Simulation summary

At the r²SCAN+SOC level, the (0 1 0) face of AuCsClF2 in C2/m (9.8 Å film) shows a surface energy γ of 0.2 J m⁻². According to PBEsol, a neutral sulfur interstitial in Pb6SSeTe4 in P1 (36-atom cell) has a calculated maximum gap around the Fermi energy of 0.377 eV and a calculated occupied-unoccupied gap of 0.377 eV. At the PBEsol level, Mg2Zn2S3Se in Amm2 shows a cell volume per atom of 22 Å³ per atom. At the r2SCAN level, the (11-20) face of IrO3 in R-3c (9.6 Å film) shows an electronic DOS in a window of about ±0.2 eV centered on the Fermi energy of 0.512 states/eV per atom. According to HSE06, AlIn5As3Sb3 in Amm2 has a calculated bandgap energy of 0.0 eV. According to PBEsol, an antimony-on-copper substitution in CuAg2SiS4 in I-4 (1 in 4) has an energy of substitution of 0.6 eV. According to rVV10, a 2D form of In4S3Se3 in Pm (1 layer) (remark: doubtful) has an electron affinity χ of 4.9 eV. At the HSE06 level, an indium-on-calcium substitution in CaSrGe in P4/nmm (1 in 8) shows a calculated occupied-unoccupied gap of 0.000 eV. At the r2SCAN level, CuAuK4As2 in C2/m shows a Debye characteristic temperature from elastic data of 185.4 K. At the PBEsol level, Zr substituting for Hf (site 4 of 5) in MgHf12In3 in P4/mmm (4.17% Zr) shows an electronic DOS in a window of about ±0.4 eV centered on the Fermi energy of 0.827 states/eV per atom. At the HSE06 level, Hg3AgNb6 in Amm2 shows a calculated bandgap energy of 0.0 eV. At the r2SCAN level, Ni8Y2SiGe in Immm shows an electronic DOS in a window of about ±0.4 eV centered on the Fermi energy of 0.621 states/eV per atom and an enthalpy of mixing ΔH_mix from the Cmmm end members YNi4Si and YNi4Ge of -0.059 meV per atom. According to PBEsol, a neutral arsenic interstitial in Al3InP3As in Pmm2 (32-atom cell) has a calculated maximum gap around the Fermi energy of 0.284 eV and a calculated occupied-unoccupied gap of 0.000 eV. At the MACE-MPA-0 (machine-learned potential) level, an antimony-on-sulfur substitution (next to 3 Re) in Re3TaS4Te4 in R3m (1 in 16) shows an energy of substitution of 1.6 eV. At the SevenNet-0 (machine-learned potential) level, a neutral vacancy on the lanthanum sublattice (20-fold site) in Ag2Pt7La3 in C2/m (36-atom cell, from the pure elements) shows a defect formation energy of 2.8 eV. According to r²SCAN+SOC, a hafnium-on-uranium substitution in ZnNi4U in F-43m (1 in 4) has an electronic DOS in a window of about ±0.4 eV centered on the Fermi energy of 1.012 states/eV per atom. According to r2SCAN, a neutral vacancy on the nitrogen sublattice (site 2 of 2) in Ti5ScN6 in C2/m (36-atom cell) has an electronic DOS in a window of about ±0.4 eV centered on the Fermi energy of 0.382 states/eV per atom. At the HSE06 level, a neutral vacancy on the sulfur sublattice (site 3 of 4) in W2S2SeTe in P3m1 (36-atom cell) (remark: doubtful: the run may have ended in a false, metastable or unconverged electronic or spin state) shows a calculated occupied-unoccupied gap of 0.096 eV. According to vdW-DF, a neutral vacancy on the lithium sublattice (site 6 of 6) in TaLi3O4 in P2/c (48-atom cell) has a total spin magnetic moment of the cell of 0.998 μ_B and a maximum site-projected spin moment of 0.157 μ_B. According to PBEsol, NiCaSb2 in P4/nmm has a cell volume per atom of 22 Å³ per atom. According to r2SCAN, Al2NbTaF10 in C2/m has a cell volume per atom of 12 Å³ per atom. At the MACE-MPA-0 (machine-learned potential) level, the (10-11) surface of Ta7Cr6 in R-3m (8.4 Å film) shows a surface energy γ of 2.6 J m⁻². At the PBEsol level, the (1 0 0) face of CoCuBaF6 in C2 (8.4 Å film) shows a maximum site-projected spin moment of 2.684 μ_B. According to PBEsol, Ga substituting for Hg in Na2HgSnSe4 in I-4 (1 in 4) has an energy of substitution of -0.4 eV.